Computed values

Task: estimate the r2SCAN+D3(BJ) result for a neutral vacant zinc site in YPdZnGe2 (space group I-4m2, no. 119) (vs. pure elements, 25 atoms/cell) (remark: doubtful: it includes the strain energy of another functional's geometry).
Answer: ΔEf 0.44 eV